Calculated properties

When Mg-doped t-ZrO₂ (P42/nmc) with 3.12% cation substitution, 1.56% charge-compensating and 1.56% uncompensated O vacancies per O site (zero external stress, random alloy modelled by one Zr₃₁MgO₆₂ SQS) is calculated with hybrid DFT (HSE06) (remark: the same calculation in r2SCAN+rVV10 missed its lab check), the εr^S (static, mean) is 47.6, the smallest principal value of εr^S (static) is 19.6, the intermediate principal static dielectric constant at constant strain is 61.4 and the largest principal static dielectric constant at fixed strain is 61.8.
We ran DFT (r2SCAN) on barium-doped HfO₂, monoclinic P21/c polymorph, 6.25% cation-site substitution, 3.12% of O sites vacant as compensation (+2% biaxial strain relative to the polar phase's (111) plane, lowest-energy orientation for this phase, one Hf₃₀Ba₂O₆₂ SQS cell) (remark: not checked against measurements; the monoclinic phase is strongly distorted) and found that its εr^S (static, mean) is 25.8, its εr,⊥ (static, clamped), long axis ~55° and twofold axis ~55° to the film's normal, normal within its acute angle is 20.7, its ε∞ (mean) is 4.44, its smallest principal value of εr^S (static) is 18.0, its intermediate principal static dielectric constant at constant strain is 23.2 and its largest principal static dielectric constant at fixed strain is 36.2.
We ran DFT (LDA) on rocksalt MgO with 6 Mg replaced by Be in a supercell of 16 formula units (single SQS cell clamped at its stress-free shape and volume, P1 space group, pseudocubic setting with a ≤ b ≤ c, one domain, T = 0 K) (remark: the same calculation in r2SCAN+rVV10 missed its lab check; the rock-salt cell is probably only metastable; the rock-salt cell is far from its ideal form; r2SCAN+rVV10 misses the rise in permittivity seen in real (Be,Mg)O films) and found that its ⟨εs⟩ is 9.61, its static dielectric constant ε0 in the a direction is 7.15, its b-axis static dielectric constant is 14.6 and its εc(0) is 7.06.
When N/Cl anion-site codoped P21/c monoclinic ZrO₂ at 1.56% and 1.56% of anion sites respectively (Zr₃₂O₆₂NCl supercell, zero stress) is calculated with DFT (r2SCAN), the εr^S (static, mean) is 20.7, the smallest principal value of εr^S (static) is 17.1, the intermediate principal static dielectric constant at constant strain is 21.7 and the largest principal static dielectric constant at fixed strain is 23.1.
When strontium and tantalum co-doped tetragonal-phase ZrO₂ (P42/nmc), at 6.25% and 12.5% of cation sites, respectively (zero external stress, random alloy modelled by one Zr₂₆Ta₄Sr₂O₆₄ SQS) is calculated with DFT (LDA) (remark: the same calculation in r2SCAN+rVV10 missed its lab check), the εr^S (static, mean) is 45.9, the smallest principal value of εr^S (static) is 24.6, the intermediate principal static dielectric constant at constant strain is 52.0 and the largest principal static dielectric constant at fixed strain is 61.3.
We ran r2SCAN+rVV10 with PBEsol's Born charges and ε∞ on the anatase polymorph of TiO₂ with 4 Zn and 8 Sb incorporated substitutionally at Ti sites for every 12 formula units (energetically preferred among the configurations studied, no residual stress, space group No. 8 (Cm), a ≤ b (ideal anatase host axes), monodomain at 0 K with strain held fixed) (remark: this method missed its lab check) and found that its ⟨εs⟩ is 10.7, its static dielectric constant ε0 in the a direction is 11.2, its b-axis static dielectric constant is 11.2 and its εc(0) is 9.68.
We ran DFT (LDA) on Ge- and Ce-codoped o-Hf₀.₅Zr₀.₅O₂ (Pca2₁), Ge at 3.12% and Ce at 3.12% of the cation sublattice (zero external stress, random alloy modelled by one Hf₁₅Zr₁₅GeCeO₆₄ SQS) and found that its εr^S (static, mean) is 23.4, its static dielectric constant along the long a axis at fixed strain is 20.3, its ε22(0), electronic plus ionic, at fixed strain is 25.5 and its εcc(0) at fixed strain, c being the polar axis is 24.5.
We ran r2SCAN+rVV10 with PBEsol's Born charges and ε∞ on the 8-formula-unit perovskite SrZrO₃ cell containing 1 Sc and 1 Ta in place of Zr atoms (lowest-energy configuration found, zero stress, SG P1̄, pseudocubic a ≤ b ≤ c, single-domain, 0 K, strain held fixed) (remark: this method missed its lab check) and found that its ⟨εs⟩ is 35.8, its static dielectric constant ε0 in the a direction is 35.0, its b-axis static dielectric constant is 36.6 and its εc(0) is 35.8.
When P42/nmc Hf₀.₅Zr₀.₅O₂ containing 3.12 cation% Al, 3.12 cation% Gd and compensating vacancies on 1.56% of O sites (zero external stress, random alloy modelled by one Hf₁₅Zr₁₅AlGdO₆₃ SQS) is calculated with DFT (LDA) (remark: the same calculation in r2SCAN+rVV10 missed its lab check; functionals disagree widely), the εr^S (static, mean) is 41.5, the smallest principal value of εr^S (static) is 20.8, the intermediate principal static dielectric constant at constant strain is 49.3 and the largest principal static dielectric constant at fixed strain is 54.5.
When calcium and molybdenum co-doped tetragonal-phase HfO₂ (P42/nmc), at 3.12% and 3.12% of cation sites, respectively (zero external stress, random alloy modelled by one Hf₃₀CaMoO₆₄ SQS) is calculated with DFT (LDA) (remark: the same calculation in r2SCAN+rVV10 missed its lab check; linear only in small fields), the εr^S (static, mean) is 45.5, the smallest principal value of εr^S (static) is 20.9, the intermediate principal static dielectric constant at constant strain is 50.1 and the largest principal static dielectric constant at fixed strain is 65.4.
We ran DFT (LDA) on polar orthorhombic (Pca21) Hf0.25Zr0.75O2 with Al on 12.5% of the cation sites and compensating vacancies on 3.12% of the O sites (stress-free, one quasi-random Zr21Hf7Al4O62 cell) (remark: a more distorted form of the stress-free polar phase is lower) and found that its εr^S (static, mean) is 26.1, its static dielectric constant along the long a axis at fixed strain is 20.3, its ε22(0), electronic plus ionic, at fixed strain is 25.8 and its εcc(0) at fixed strain, c being the polar axis is 32.1.
When monoclinic (P21/c) HfO2 with Tb on 6.25% of the cation sites and compensating vacancies on 1.56% of the O sites (stress-free, one quasi-random Hf30Tb2O63 cell) is calculated with r2SCAN+rVV10, the εr^S (static, mean) is 17.1, the smallest principal value of εr^S (static) is 14.4, the intermediate principal static dielectric constant at constant strain is 17.6 and the largest principal static dielectric constant at fixed strain is 19.2.